DFT results

| formula | symmetry | functional | result |
|---|---|---|---|
| Ba3LaHf2O9 | P-3m1 | r²SCAN | Hf 5d orbital occupancy per atom 1.8; hafnium 5d band centre (filled states only, Fermi level at zero) -2.59 eV; O 2p orbital occupancy per atom 5.0; oxygen 2p band centre (filled states only, Fermi level at zero) -1.50 eV |
| hexagonal ThMg2 | - | r²SCAN | Th 6d orbital occupancy per atom 3.8; thorium 6d band centre (filled states only, Fermi level at zero) -1.35 eV; Th 5f orbital occupancy per atom 0.3; thorium 5f band centre (filled states only, Fermi level at zero) -0.76 eV |
| Na5AsS4Cl2 | Amm2 | r2SCAN+rVV10 | As 4s orbital occupancy per atom 1.4; centroid of the occupied As 4s PDOS (E_VBM = 0) -12.68 eV; As 4p orbital occupancy per atom 2.7; S 3p orbital occupancy per atom 4.8; centroid of the occupied S 3p PDOS (E_VBM = 0) -1.58 eV; Cl 3p orbital occupancy per atom 5.8 |
| BiCu3Se3 | R-3 | r²SCAN | Bi 6s orbital occupancy per atom 2.0; centroid of the occupied Bi 6s PDOS (E_VBM = 0) -10.94 eV; Bi 6p orbital occupancy per atom 2.4; Cu 3d orbital occupancy per atom 9.8; centroid of the occupied Cu 3d PDOS (E_VBM = 0) -2.22 eV; Se 4p orbital occupancy per atom 4.7 |
| Cs2U3S8 | C2/m | r2SCAN+rVV10 | Cs 5p orbital occupancy per atom 6.0; centroid of the occupied Cs 5p PDOS (E_VBM = 0) -8.33 eV; U 6d orbital occupancy per atom 2.5; U 5f orbital occupancy per atom 2.8; centroid of the occupied U 5f PDOS (E_VBM = 0) -1.38 eV; S 3p orbital occupancy per atom 4.5 |
| Rb2K2OI2 | I4/mmm | r2SCAN+rVV10 | I 5p orbital occupancy per atom 5.7; centroid of the occupied I 5p PDOS (E_VBM = 0) -3.48 eV |
| TiVCoAl | F-43m | r²SCAN | Ti 3d orbital occupancy per atom 2.9; centroid of the occupied Ti 3d PDOS (E_VBM = 0) -2.00 eV; V 3d orbital occupancy per atom 4.0; centroid of the occupied V 3d PDOS (E_VBM = 0) -1.73 eV; Co 3d orbital occupancy per atom 7.9; centroid of the occupied Co 3d PDOS (E_VBM = 0) -1.86 eV |
| NiRh18Zn10B8 | P4/mbm | r²SCAN | B 2p orbital occupancy per atom 2.4; boron 2p band centre (filled states only, Fermi level at zero) -4.86 eV |
| Y2Ga3Si2 | C2/m | r²SCAN | Y 4d orbital occupancy per atom 2.3; yttrium 4d band centre (filled states only, Fermi level at zero) -2.59 eV; Ga 4s orbital occupancy per atom 1.1; gallium 4s band centre (filled states only, Fermi level at zero) -6.16 eV; Ga 4p orbital occupancy per atom 2.0; gallium 4p band centre (filled states only, Fermi level at zero) -3.63 eV |
| Fe2VGa | P4/mmm | r²SCAN | Ga 4p orbital occupancy per atom 2.6; gallium 4p band centre (filled states only, Fermi level at zero) -4.01 eV |
| K2ThSeS2 | C2/m | r2SCAN+rVV10 | K 3p orbital occupancy per atom 6.0; centroid of the occupied K 3p PDOS (E_VBM = 0) -12.47 eV; Th 6d orbital occupancy per atom 2.3; Th 5f orbital occupancy per atom 0.6; centroid of the occupied Th 5f PDOS (E_VBM = 0) -0.61 eV; Se 4p orbital occupancy per atom 4.9 |
| V4CoIr3 | I4/mmm | r²SCAN | V 3d orbital occupancy per atom 3.9; vanadium 3d band centre (filled states only, Fermi level at zero) -2.22 eV; Co 3d orbital occupancy per atom 7.8; cobalt 3d band centre (filled states only, Fermi level at zero) -2.16 eV; Ir 5d orbital occupancy per atom 7.9; iridium 5d band centre (filled states only, Fermi level at zero) -3.69 eV |
| Fr2KAs | P63/mmc | r2SCAN+rVV10 | K 3p orbital occupancy per atom 6.0; centroid of the occupied K 3p PDOS (E_VBM = 0) -14.93 eV; As 4s orbital occupancy per atom 1.8; centroid of the occupied As 4s PDOS (E_VBM = 0) -8.42 eV; As 4p orbital occupancy per atom 4.7; centroid of the occupied As 4p PDOS (E_VBM = 0) -0.35 eV |
| Mo2Al | P-3m1 | r²SCAN | Mo 4d orbital occupancy per atom 5.3; molybdenum 4d band centre (filled states only, Fermi level at zero) -2.64 eV; Al 3p orbital occupancy per atom 2.2; aluminum 3p band centre (filled states only, Fermi level at zero) -3.65 eV |
| TlHgAuTe2 | P2/c | r2SCAN+rVV10 | Tl 6s orbital occupancy per atom 1.9; thallium 6s band centre (filled states only, Fermi level at zero) -5.26 eV; Tl 6p orbital occupancy per atom 1.3; Hg 5d orbital occupancy per atom 10; mercury 5d band centre (filled states only, Fermi level at zero) -7.09 eV; Au 5d orbital occupancy per atom 9.7 |
| LiAlPo2 | I-42d | r2SCAN+rVV10 | Al 3p orbital occupancy per atom 1.8; centroid of the occupied Al 3p PDOS (E_VBM = 0) -3.98 eV; Po 6p orbital occupancy per atom 4.6; centroid of the occupied Po 6p PDOS (E_VBM = 0) -1.77 eV |